Calculated properties

Al2V3Nb3 (I4mm)
functional: DFT-PBEsol
compression modulus: 163 GPa

AlWMo (I4mm)
functional: DFT-PBEsol
compression modulus: 215 GPa

Pd4W (I4/m)
functional: MACE-MPA-0 (machine-learned potential)
compression modulus: 213 GPa

CuBa2O2F2 (I4/mmm)
functional: DFT-HSE06
compression modulus: 84 GPa

Zn2Sc6CO (Fm-3m)
functional: SevenNet-0 (machine-learned potential)
compression modulus: 96 GPa

GeSSe (I212121)
functional: DFT-PBEsol
compression modulus: 20 GPa

NbTaN (P4/nmm)
functional: DFT-HSE06
compression modulus: 280 GPa

AgZn2AlSeS3 (Cm)
functional: PET-MAD-S 1.6 (machine-learned potential)
compression modulus: 66 GPa

Y2TeSeH2 (P-6m2)
functional: DFT-PBEsol
compression modulus: 83 GPa

Cu2Ag2In (Cm)
functional: PET-OMAD-S (machine-learned potential)
remark: doubtful: it relaxed to a cell whose proportions differ from the given one's by over 8%
compression modulus: 112 GPa

PdFe5Pt2 (I4/mmm)
functional: DFT-PBEsol
compression modulus: 197 GPa

Zr3ScO (Pm-3m)
functional: MACE-MPA-0 (machine-learned potential)
compression modulus: 106 GPa

SnCdPb2S4 (R3m)
functional: DFT-PBEsol
compression modulus: 66 GPa

AgCuPbGeS3Se (P1)
functional: DFT-HSE06
compression modulus: 16 GPa

PtPd2Ta (P4/mmm)
functional: DFT-HSE06
compression modulus: 244 GPa

MgBeGe2As4 (I-4)
functional: DFT-PBEsol
compression modulus: 65 GPa